DFT results

Pt3Ti4Ta (Cmmm); DFT (r2SCAN); average bond length from Ti to its 12 closest atoms 2.831 Å
Co16NbTi (C2/m); DFT (r2SCAN) (remark: doubtful); average bond length from Ti to its 12 closest atoms 2.569 Å; average bond length from Nb to its 12 closest atoms 2.587 Å
Ir3Rh3TiAl (Fmmm); DFT (r2SCAN); average bond length from Ti to its 12 closest atoms 2.711 Å
ordered Hf0.25Ti0.75TaCr (P2/m); DFT (r2SCAN); average bond length from Ti to its 12 closest atoms 2.766 Å; average bond length from Hf to its 12 closest atoms 2.805 Å